Calculated properties

a fit to the RPA's screening (on r2SCAN's bands) run on orthorhombic Lu2O5Zr (No. 63) finished: inverse screening radius = 1.38 Å⁻¹
a fit to the RPA's screening (on r2SCAN's bands) run on rhombohedral GaO4ScZn (No. 160) finished: inverse screening radius = 1.45 Å⁻¹
a fit to the RPA's screening (on r2SCAN's bands) run on triclinic O7Sb3V (No. 2) finished: inverse screening radius = 1.28 Å⁻¹
a fit to the RPA's screening (on r2SCAN's bands) run on monoclinic AsSb2Se2 (No. 12) finished: inverse screening radius = 1.21 Å⁻¹
a fit to the RPA's screening (on r2SCAN's bands) run on hexagonal Ca5FO12P3 (No. 176) finished: inverse screening radius = 1.44 Å⁻¹
a fit to the RPA's screening (on r2SCAN's bands) run on MgZn2S3 (Cmc21) finished: inverse screening radius = 1.25 Å⁻¹
a fit to the RPA's screening (on r2SCAN's bands) run on zinc-blende CdS finished: inverse screening radius = 1.22 Å⁻¹
a fit to the RPA's screening (on r2SCAN's bands) run on trigonal BaO2Zn (No. 152) finished: inverse screening radius = 1.34 Å⁻¹